Computed values

BaMg3Ga2Ge2O10Cl2 [P21/m] by HSE06 hybrid DFT -> formation energy -2.28 eV per atom
Mn8Co13Sb8 [F-43m] by r2SCAN meta-GGA -> formation energy -0.13 eV per atom
trigonal YF3 [#165] by r2SCAN meta-GGA -> formation energy -4.46 eV per atom; vs experiment: YF3 (Pnma): formation enthalpy = -1718.8 kJ/mol (298 K)
BiCu3Se4 [I-42m] by r2SCAN meta-GGA -> formation energy -0.23 eV per atom
trigonal Pd8Rh9Mn4Mg12Sr2 [#164] by r²SCAN+rVV10 -> formation energy -0.54 eV per atom
monoclinic HgKB2CN [#8] by r²SCAN+rVV10 -> formation energy -0.48 eV per atom
tetragonal TlZn7CuNi10Te2 [#107] by r2SCAN meta-GGA -> formation energy -0.19 eV per atom
monoclinic Au22Cu6K7 [#12] by r2SCAN meta-GGA -> formation energy -0.19 eV per atom
monoclinic HfPb2O6 [#14] by r²SCAN+rVV10 -> formation energy -1.95 eV per atom
tetragonal Cd2TlLiSe4 [#121] by r²SCAN+rVV10 -> formation energy -0.72 eV per atom
hexagonal Cr2Ta [#194] by r2SCAN meta-GGA -> formation energy 0.07 eV per atom; vs experiment: Cr2Ta (phase not stated): formation enthalpy = -27 kJ/mol
tetragonal Zn11Ca [#141] by r2SCAN meta-GGA -> formation energy -0.20 eV per atom
Y5W4Mo2O26 [P-1] by r²SCAN+U -> formation energy -2.74 eV per atom
monoclinic AlY4LiSi2 [#12] by r2SCAN meta-GGA -> formation energy -0.55 eV per atom
tetragonal Tl2Ir4Y3 [#139] by r2SCAN meta-GGA -> formation energy -0.42 eV per atom
trigonal Ge6AsN7 [#159] by HSE06 hybrid DFT -> formation energy 0.03 eV per atom